Within DFT (PBEsol), Fr2ThI6 in P-3m1, no. 164 is found to have a modulus of rigidity (Hill average) of 4.37 GPa, an E_Hill of 11.49 GPa, an elastic stiffness c11 of 20.90 GPa, an elastic stiffness c12 of 7.44 GPa and an elastic stiffness c13 of 5.04 GPa.
Within MACE-MPA-0 (machine-learned potential), CaTaNO2 in Pmc2_1, no. 26 is found to have a modulus of rigidity (Hill average) of 55.49 GPa, an E_Hill of 144.2 GPa, a Voigt-Reuss-Hill Poisson ratio ν_VRH of 0.299, a speed of sound (longitudinal, polycrystalline) of 5.330 km s⁻¹, a polycrystalline transverse sound velocity of 2.853 km s⁻¹ and an elastic-constant Debye temperature TD of 403.4 K.
Within PET-OMat-S+D3(BJ) (machine-learned potential), Bi2SSe2 in C2/m is found to have a modulus of rigidity (Hill average) of 18.52 GPa, an E_Hill of 47.44 GPa and a Voigt-Reuss-Hill Poisson ratio ν_VRH of 0.281.
Co6HfZr2Si6 in I4/mmm was studied in SevenNet-l3i5 (machine-learned potential), where its modulus of rigidity (Hill average) equals 61.49 GPa, its E_Hill equals 166.4 GPa, its elastic stiffness c11 equals 238.5 GPa, its elastic stiffness c12 equals 164.3 GPa, its elastic stiffness c13 equals 151.4 GPa and its elastic stiffness c33 equals 288.8 GPa.
Within MACE-MPA-0 (machine-learned potential), Y5RuAg4 in P4/mmm is found to have a modulus of rigidity (Hill average) of 32.03 GPa, an E_Hill of 83.27 GPa, an elastic stiffness c11 of 112.0 GPa, an elastic stiffness c12 of 47.00 GPa, an elastic stiffness c13 of 52.50 GPa and an elastic stiffness c33 of 96.23 GPa.
Rb2KV3Cl18 in Imm2, no. 44 was studied in SevenNet-0 (machine-learned potential), where its modulus of rigidity (Hill average) equals 2.42 GPa, its E_Hill equals 6.65 GPa, its ω_max(Γ) of the simulation cell equals 331.0 cm-1, its formation energy referenced to the F-43m phases of KVCl6 and RbVCl6 equals -0.041 meV atom⁻¹, its Voigt-Reuss-Hill Poisson ratio ν_VRH equals 0.376 and its speed of sound (longitudinal, polycrystalline) equals 2.354 km s⁻¹.
Within PET-OMAD-S+D3(BJ) (machine-learned potential), Cu2ZnSiS3Te in Cm, no. 8 is found to have a modulus of rigidity (Hill average) of 31.31 GPa, an E_Hill of 83.43 GPa, a Voigt-Reuss-Hill Poisson ratio ν_VRH of 0.332, a speed of sound (longitudinal, polycrystalline) of 5.025 km s⁻¹, a polycrystalline transverse sound velocity of 2.520 km s⁻¹ and an elastic-constant Debye temperature TD of 317.0 K.
ordered Al3.5In0.5BN2As3 in Pm, no. 6 was studied in SevenNet-0 (machine-learned potential) (remark: doubtful: it relaxed to a cell whose proportions differ from the given one's by over 8%), where its modulus of rigidity (Hill average) equals 20.34 GPa, its E_Hill equals 52.84 GPa, its ω_max(Γ) of the simulation cell equals 1006 cm-1, its formation energy referenced to the R3m phases of In4BN2As3 and Al4BN2As3 equals -33.64 meV atom⁻¹, its Voigt-Reuss-Hill Poisson ratio ν_VRH equals 0.299 and its speed of sound (longitudinal, polycrystalline) equals 4.105 km s⁻¹.
Within MACE-MPA-0 (machine-learned potential), Ti6Si2C in P-62m, no. 189 is found to have a modulus of rigidity (Hill average) of 73.25 GPa, an E_Hill of 187.5 GPa, an elastic stiffness c11 of 212.6 GPa, an elastic stiffness c12 of 104.2 GPa, an elastic stiffness c13 of 103.8 GPa and an elastic stiffness c33 of 228.9 GPa.
Within MACE-MPA-0 (machine-learned potential), NaLi3NpO5 in Cm, no. 8 is found to have a modulus of rigidity (Hill average) of 28.78 GPa, an E_Hill of 74.86 GPa, an ω_max(Γ) of the simulation cell of 659.4 cm-1, a formation energy referenced to the I4/m phases of Na4NpO5 and Li4NpO5 of 24.08 meV atom⁻¹, a Voigt-Reuss-Hill Poisson ratio ν_VRH of 0.301 and a speed of sound (longitudinal, polycrystalline) of 4.365 km s⁻¹.
ZrH2S2 in C2/m, no. 12 was studied in rev-vdW-DF2, where its modulus of rigidity (Hill average) equals 11.71 GPa, its E_Hill equals 28.52 GPa and its Voigt-Reuss-Hill Poisson ratio ν_VRH equals 0.218.
MgAlGaSe2Te2 in C2 was studied in PET-OMat-S+D3(BJ) (machine-learned potential), where its modulus of rigidity (Hill average) equals 17.31 GPa, its E_Hill equals 44.19 GPa, its ω_max(Γ) of the simulation cell equals 342.6 cm-1, its formation energy referenced to the C2 phases of MgGa2Se2Te2 and MgAl2Se2Te2 equals 1.550 meV atom⁻¹, its Voigt-Reuss-Hill Poisson ratio ν_VRH equals 0.276 and its speed of sound (longitudinal, polycrystalline) equals 3.524 km s⁻¹.
Within SevenNet-0 (machine-learned potential), SrCoSi in P4/nmm, no. 129 (remark: doubtful: it relaxed to a cell whose proportions differ from the given one's by over 8%) is found to have a modulus of rigidity (Hill average) of 20.74 GPa, an E_Hill of 52.66 GPa, an elastic stiffness c11 of 98.94 GPa, an elastic stiffness c12 of 28.76 GPa, an elastic stiffness c13 of 25.19 GPa and an elastic stiffness c33 of 34.72 GPa.
Within EAM (force field), Ag5Cu2 in I4/mmm is found to have a modulus of rigidity (Hill average) of 32.07 GPa, an E_Hill of 87.78 GPa, an elastic stiffness c11 of 156.1 GPa, an elastic stiffness c12 of 73.95 GPa, an elastic stiffness c13 of 103.1 GPa and an elastic stiffness c33 of 129.3 GPa.
V4Ni2P3 in Amm2 was studied in MACE-MPA-0 (machine-learned potential), where its modulus of rigidity (Hill average) equals 94.73 GPa, its E_Hill equals 243.8 GPa, its Voigt-Reuss-Hill Poisson ratio ν_VRH equals 0.287, its speed of sound (longitudinal, polycrystalline) equals 7.029 km s⁻¹, its polycrystalline transverse sound velocity equals 3.844 km s⁻¹ and its elastic-constant Debye temperature TD equals 558.7 K.
Within DFT (PBEsol), NaCl-type yttrium antimonide is found to have a modulus of rigidity (Hill average) of 38.57 GPa, an E_Hill of 96.77 GPa, an elastic stiffness c11 of 163.4 GPa, an elastic stiffness c12 of 16.81 GPa, an elastic stiffness c44 of 24.34 GPa and a Voigt-Reuss-Hill Poisson ratio ν_VRH of 0.254.
Within PET-OMat-S (machine-learned potential), Ga2Al3N5 in Imm2 is found to have a modulus of rigidity (Hill average) of 117.1 GPa, an E_Hill of 289.3 GPa, a Voigt-Reuss-Hill Poisson ratio ν_VRH of 0.236, an empirical-model Hv of 17.68 GPa, a speed of sound (longitudinal, polycrystalline) of 8.819 km s⁻¹ and a polycrystalline transverse sound velocity of 5.187 km s⁻¹.
OsRh4 in C2/m was studied in SevenNet-0 (machine-learned potential), where its modulus of rigidity (Hill average) equals 59.77 GPa, its E_Hill equals 166.6 GPa, its elastic stiffness c11 equals 369.2 GPa, its elastic stiffness c12 equals 227.7 GPa, its elastic stiffness c13 equals 205.2 GPa and its elastic stiffness c33 equals 345.7 GPa.
NaAlI4 (sodium tetraiodoaluminate) in I-4, no. 82 was studied in PET-OMAD-S (machine-learned potential) (remark: doubtful: it relaxed to a cell whose proportions differ from the given one's by over 8%), where its modulus of rigidity (Hill average) equals 3.58 GPa, its E_Hill equals 8.23 GPa, its elastic stiffness c11 equals 12.02 GPa, its elastic stiffness c12 equals -2.14 GPa, its elastic stiffness c13 equals 2.45 GPa and its elastic stiffness c33 equals 5.80 GPa.
Cu2HgGeS3Se in Cm, no. 8 was studied in DFT (PBEsol), where its modulus of rigidity (Hill average) equals 27.47 GPa, its E_Hill equals 73.53 GPa, its Voigt-Reuss-Hill Poisson ratio ν_VRH equals 0.338, its speed of sound (longitudinal, polycrystalline) equals 4.365 km s⁻¹, its polycrystalline transverse sound velocity equals 2.157 km s⁻¹ and its elastic-constant Debye temperature TD equals 264.6 K.
Within PET-OMat-S (machine-learned potential), HfCoNiIn in F-43m is found to have a modulus of rigidity (Hill average) of 58.85 GPa, an E_Hill of 155.3 GPa, an elastic stiffness c11 of 190.4 GPa, an elastic stiffness c12 of 120.4 GPa, an elastic stiffness c44 of 83.28 GPa and a Voigt-Reuss-Hill Poisson ratio ν_VRH of 0.320.
AuAg4 in I4/m was studied in PET-MAD-S 1.6 (machine-learned potential), where its modulus of rigidity (Hill average) equals 27.68 GPa, its E_Hill equals 75.50 GPa, its elastic stiffness c11 equals 121.5 GPa, its elastic stiffness c12 equals 73.94 GPa, its elastic stiffness c13 equals 81.07 GPa and its elastic stiffness c33 equals 115.7 GPa.
Within PBEsol+D3, AsSeCl in P3m1, no. 156 is found to have a modulus of rigidity (Hill average) of 23.73 GPa, an E_Hill of 59.78 GPa, an elastic stiffness c11 of 101.2 GPa, an elastic stiffness c12 of 29.42 GPa, an elastic stiffness c13 of 22.68 GPa and an elastic stiffness c33 of 47.69 GPa.
Cs5CuSb2 in R-3m was studied in MACE-MPA-0+D3(BJ) (machine-learned potential), where its modulus of rigidity (Hill average) equals 5.27 GPa, its E_Hill equals 14.15 GPa, its elastic stiffness c11 equals 26.28 GPa, its elastic stiffness c12 equals 9.24 GPa, its elastic stiffness c13 equals 6.54 GPa and its elastic stiffness c33 equals 38.74 GPa.